Crystal & Space group & System & Functional & Remark & Result \\
\hline
(100) Pb$_3$SnSe$_4$ surface & I4/mmm, No. 139 & 6.1 Å film & r2SCAN+rVV10 & - & ionization potential 4.36 eV \\
(100) Tl$_2$HSBr surface & P2$_1$/m, No. 11 & 12.0 Å film & HSE & - & calculated band gap 2.93 eV \\
La$_3$CoAl$_3$Sn$_2$ & P31m, No. 157 & neutral Co antisite on the La site, 27-atom cell, from the pure elements & GGA-PBEsol & - & formation energy 3.46 eV \\
(11$\bar{2}$0) BaIrSbO$_6$ surface & P312, No. 149 & 5.3 Å film & GGA-PBEsol & - & surface energy 0.82 J/m2 \\
V$_2$MoMn & Fm$\bar{3}$m, No. 225 & Fe-for-Mn substitution, 1 in 8 & GGA-PBEsol & - & density of states within about 0.4 eV of the Fermi level 0.620 states/eV per atom \\
Au$_4$InSi & P$\bar{1}$, No. 2 & - & GGA-PBEsol & - & bulk modulus 68 GPa \\
(110) Ca$_4$YSe$_5$ surface & I4/mmm, No. 139 & 11.6 Å film & r²SCAN & - & surface energy 0.47 J/m2 \\
ScPt$_6$Zn & P4/mmm, No. 123 & Ag-for-Zn substitution, 1 in 4 & r²SCAN & - & substitution energy 1.74 eV \\
BiIn$_3$Se$_6$ & P2$_1$/m, No. 11 & - & GGA-PBEsol & - & calculated smallest direct gap 1.019 eV \\
(100) Sc$_5$GeSe$_5$ surface & C2/m, No. 12 & 11.4 Å film & HSE & - & work function 3.62 eV \\
SrMoGeO$_5$ & C2/c, No. 15 & neutral O vacancy defect (site 1 of 3), 32-atom cell & r²SCAN & - & largest spin moment on one atom 1.701 μB \\
Hf$_3$ZrS$_4$Te$_4$ & Pm, No. 6 & 2D slab, 1 layer & mBEEF & - & calculated band gap 0.00 eV \\
ordered Sr$_{0.75}$Ca$_{0.25}$Al$_2$ & R3m, No. 160 & Ba-for-Sr substitution (next to 12 Al, 3 Ca and 1 Sr), 1 in 12 & SCAN+rVV10 & - & density of states within about 0.4 eV of the Fermi level 0.520 states/eV per atom \\
TiAl$_3$ & - & slab model of the (111) surface, about 9 Å thick & r2SCAN-L & - & work function 4.34 eV \\
(11$\bar{2}$0) RbNdS$_2$ surface & R$\bar{3}$m, No. 166 & 4.1 Å film & PBEsol+SOC & - & surface energy 0.54 J/m2 \\
BaTiO$_3$ & C222$_1$, No. 20 & Sb-for-Ti substitution (site 2 of 2), 1 in 6 & vdW-DF-C09 & doubtful: it includes the strain energy of another functional's geometry & substitution energy 7.26 eV \\